compound & space group & system & measured & theory & remark & result \\
\hline
Pt (110)/Ge (111), coincidence cell 4 & - & - & Pt on Ge: Schottky barrier for electrons = 0.57 eV (n-type, ideality factor 1.08, I-V) & r2SCAN+rVV10 with HSE06 band edges & this method failed a lab check: a barrier's change between two metals on one substrate & electron barrier 0.663 eV; hole barrier 0.00826 eV \\
TaNiB & P-3m1 & (0001) surface & - & DFT (r2SCAN) & - & work function 3.8 eV \\